r2SCAN+D3(BJ) gives Ta2Se [P4/nmm] a heat of formation of -0.5 eV atom⁻¹.
r2SCAN predicts that the (100) face of PdAuAg4 [C2/m] (d_slab = 12.8 Å) has an average distance from each atom to its closest neighbor of 2.816 Å, a separation of the film's two opposite outermost atomic planes of 11.34 Å and a min. internuclear distance of 2.795 Å.